DFT results

Q: What does r2SCAN give for Ni3 Ru1 Ti8 (#123)?
A: The real part of the relative permittivity at 633 nm is 1.8 and the ε2 at 633 nm is 25.